DFT results

Mg2Zn2S3Se in Cmm2 | PET-OMAD-S (machine-learned potential) | enthalpy of formation: -1.06 eV per atom
AuCdNi2 in P4/mmm, no. 123, +1% uniaxial strain along [100], other dimensions held | r2SCAN (remark: without LO-TO splitting) | highest phonon wavenumber at q = 0 (without LO–TO splitting): 219 cm⁻¹
Cu2HgS4Si in I-42m, no. 121 | PET-OMAD-S (machine-learned potential) | enthalpy of formation: -0.45 eV per atom
Mo3Nb2Ti in Cmmm, no. 65 | MACE-MPA-0 (machine-learned potential) | VRH shear modulus G: 50.12 GPa | Hill-averaged Young's modulus: 139.3 GPa | Poisson's ratio νH in the Hill approximation: 0.390 | polycrystalline longitudinal sound velocity: 5.668 km/s | polycrystalline transverse sound velocity: 2.408 km/s | Debye temperature from elastic constants: 317.1 K